Computed values

Crystal; Symmetry; Theory; Result
Hf6FeAl2; P-62m, no. 189; r2SCAN; "states at Fermi level with spin-orbit coupling 0.86 per eV per atom; cohesive energy with spin-orbit coupling 5.59 eV/atom"
Sc3HfPt4; Pmmm, no. 47; r2SCAN; "states at Fermi level with spin-orbit coupling 0.54 per eV per atom; cohesive energy with spin-orbit coupling 6.05 eV/atom"
AgAuSe2; P21/c, no. 14; r2SCAN; states at Fermi level with spin-orbit coupling 0.22 per eV per atom
KCoTaS3; P21/m, no. 11; r2SCAN; "states at Fermi level with spin-orbit coupling 0.17 per eV per atom; cohesive energy with spin-orbit coupling 4.77 eV/atom"
Hf3TaN2; Cmcm; r2SCAN; "states at Fermi level with spin-orbit coupling 0.34 per eV per atom; cohesive energy with spin-orbit coupling 7.10 eV/atom"
PdPtSi; P-62m, no. 189; r2SCAN; states at Fermi level with spin-orbit coupling 0.18 per eV per atom
La2Pt3AgGe4; P-4m2, no. 115; r2SCAN; states at Fermi level with spin-orbit coupling 0.45 per eV per atom
Sr2Au4InAl3; P-4m2, no. 115; r2SCAN; states at Fermi level with spin-orbit coupling 0.42 per eV per atom